First-principles data

r2SCAN+rVV10 run on HfCp2Me2 adsorbed on dried amorphous SiO2, with strained, exposed Si and 1.4 free OH per nm², molecular adsorbate, areal density 0.69 nm⁻² (remark: this method missed its lab check; one small patch, and a learned potential made the glass; the surface is metastable, as it has a lower form; at best metastable, as a reacted form is lower in r2SCAN+rVV10) finished: adsorption energy (negative if bound) = -1.30 eV